BEEF-vdW predicts that cubic MgRhCuGa (F-43m, no. 216) (constrained to the MgRhPdGa lattice) has a density of electronic states g(E) within roughly 0.2 eV on either side of the Fermi level of 0.448 states/eV per atom, a mean magnitude of the group velocity on the Fermi surface of 7.245 10⁵ m/s, a direction-averaged ωp of 6.987 eV and an orientationally averaged ρλ figure of merit of 8.134 10⁻¹⁶ Ω m². rev-vdW-DF2 gives cubic MgIrRhAl (F-43m, no. 216) a density of electronic states g(E) within roughly 0.2 eV on either side of the Fermi level of 0.264 states/eV per atom, a mean magnitude of the group velocity on the Fermi surface of 9.398 10⁵ m/s, a GH of 101.7 GPa, a VRH Young's modulus of 257.0 GPa, a single-crystal elastic constant C11 of 307.1 GPa and a single-crystal elastic constant C12 of 118.2 GPa. LDA gives BAl3Sb4 (R3m) a density of electronic states g(E) within roughly 0.2 eV on either side of the Fermi level of 0.034 states/eV per atom. r2SCAN+SOC gives tetragonal YHfZn4 (P4/mmm, no. 123) a density of electronic states g(E) within roughly 0.2 eV on either side of the Fermi level of 0.533 states/eV per atom. LDA gives B20 PtAl (P213) a density of electronic states g(E) within roughly 0.2 eV on either side of the Fermi level of 0.208 states/eV per atom. HSE06 predicts that CaCu5-type SrPt5 (+2.4% biaxial strain in (10-10), no Poisson relaxation) has a density of electronic states g(E) within roughly 0.2 eV on either side of the Fermi level of 0.509 states/eV per atom, an E_strained − E_unstrained of 26.25 meV/atom and a ⟨σ∥⟩ (tension positive) of 8.807 GPa. GGA-PBEsol predicts that tetragonal Hf5Ni (P4/mmm, no. 123) has a density of electronic states g(E) within roughly 0.2 eV on either side of the Fermi level of 0.993 states/eV per atom, a GH of 53.00 GPa, a VRH Young's modulus of 138.9 GPa, a single-crystal elastic constant C11 of 211.6 GPa, a single-crystal elastic constant C12 of 63.65 GPa and a single-crystal elastic constant C13 of 98.66 GPa. PBEsol+SOC gives orthorhombic Ni6TaSb (Cmmm, no. 65) a density of electronic states g(E) within roughly 0.2 eV on either side of the Fermi level of 0.534 states/eV per atom. MS-B86bl predicts that La2PdZnAs2O2 (P-4m2) (-0.8% uniaxial strain along [100]) has a density of electronic states g(E) within roughly 0.2 eV on either side of the Fermi level of 0.449 states/eV per atom. r²SCAN predicts that tetragonal Ca2AuAg (P4/mmm, no. 123) has a density of electronic states g(E) within roughly 0.2 eV on either side of the Fermi level of 0.686 states/eV per atom, a mean magnitude of the group velocity on the Fermi surface of 6.352 10⁵ m/s, a GH of 19.56 GPa, a VRH Young's modulus of 51.68 GPa, a single-crystal elastic constant C11 of 75.61 GPa and a single-crystal elastic constant C12 of 31.35 GPa. MN12-SX gives trigonal In2GaTe3 (P-3m1, no. 164) ((0001) in-plane biaxial strain of +2%) a density of electronic states g(E) within roughly 0.2 eV on either side of the Fermi level of 0.456 states/eV per atom. optPBE-vdW gives rhombohedral In5N3P2 (R-3m, no. 166) (remark: doubtful) a density of electronic states g(E) within roughly 0.2 eV on either side of the Fermi level of 0.255 states/eV per atom. LDA gives trigonal MgYIr2In2 (P-3m1, no. 164) a density of electronic states g(E) within roughly 0.2 eV on either side of the Fermi level of 0.407 states/eV per atom. r²SCAN gives tetragonal Ti4GaSi (I422, no. 97) a density of electronic states g(E) within roughly 0.2 eV on either side of the Fermi level of 0.756 states/eV per atom. LDA predicts that CaMgSi (P63mc) has a density of electronic states g(E) within roughly 0.2 eV on either side of the Fermi level of 0.110 states/eV per atom. GGA-PBEsol gives cubic Y3ScO (Pm-3m, no. 221) a density of electronic states g(E) within roughly 0.2 eV on either side of the Fermi level of 1.166 states/eV per atom, a GH of 30.48 GPa, a VRH Young's modulus of 80.12 GPa, a single-crystal elastic constant C11 of 90.02 GPa, a single-crystal elastic constant C12 of 62.93 GPa and a single-crystal elastic constant C44 of 51.98 GPa.